Calculated properties

At the optB88-vdW on rev-vdW-DF2 geometries level, an ordered monolayer of the sulfonic acid C4H10O3S (R-SO3H → RSO3* + ½ H2, R = butyl) on clean Ni(111) (1-molecule cell, 3.21 molecules/nm²) (remark: not checked against measurements; uncertain by about 0.2 μB) shows a change in spin moment of the ferromagnetic slab upon adsorption of 0.2 μB per molecule.